- S (P42/mnm), at 4 GPa: LDA (remark: doubtful) density of electronic states g(E) within roughly 0.2 eV on either side of the Fermi level 0.477 states/eV per atom, average v_F 6.397 10⁵ m/s
- rock-salt BaO (Fm-3m): N12 Voigt-Reuss-Hill Poisson ratio ν_VRH 0.288, polycrystalline longitudinal sound velocity 4.510 km s⁻¹, polycrystalline shear wave velocity 2.462 km s⁻¹, θ_D^el 297.3 K [observed: Poisson's ratio 0.256 (rock salt, single crystal, 298 K, Hill average from single-crystal constants, ultrasonic pulse), longitudinal speed of sound 4.528 km/s (rock salt, 296 K, adiabatic, Hill average of single-crystal constants, ultrasonic pulse), transverse speed of sound 2.43 km/s (rock salt, polycrystal), Debye temperature 290.9 K (rock salt, 298 K, from elastic constants, Hill average of single-crystal elastic constants, ultrasonic pulse)]